First-principles data

Calculations on Pb at the Σ9 (221)[1-10] symmetric tilt grain boundary in fcc Cu (substituting on the most open Cu site, one solute atom per 0.77 nm²) with r²SCAN (remark: this method missed its lab check) yield a segregation energy from a substitutional site in bulk Cu (negative if bound) of -0.54 eV.